Simulation summary

According to DFT (r2SCAN), the Mg_Al-Y_Al associate in w-AlN (charge -1, atom: Mg with 4 N at 2.00 to 2.06 Å, part of the defect) has a Bader charge of Mg (ground state) of 1.60 e.